The Sb–vacancy pair (E center) (V_Ge–Sb_Ge) in germanium (at the measured lattice, charge 0, spin 1/2, about Cs symmetry, nucleus: Ge with 3 Ge at 2.45 Å and 1 Sb at 2.66 Å, 6.06 Å from the atom with the most spin) was studied in HSE06 hybrid DFT (remark: the isotropic part lacks core polarization), where its ⁷³Ge principal hyperfine coupling constant of smallest magnitude equals -12.0 MHz, its intermediate-magnitude principal value of the ⁷³Ge hyperfine tensor equals -12.2 MHz and its largest-magnitude principal value of the ⁷³Ge hyperfine tensor equals -17.1 MHz.